Computed values

| Formula | Symmetry | Case | Theory | Result |
|---|---|---|---|---|
| Pd3Ta2Se8 | #55 | Er dopant on a Pd site, site 4g at 0.14 0.28 0 | r2SCAN with HSE06 band edges | number of unpaired non-4f electrons (q = +1) 0.00; number of unpaired non-4f electrons (q = 0) 1 |
| La4N2S3 | Pnnm | (101) surface, ending in S (out of LaS) over La (out of LaS) and La | r2SCAN meta-GGA | outward displacement of the outermost S atoms relative to the slab centre -0.25 angstrom |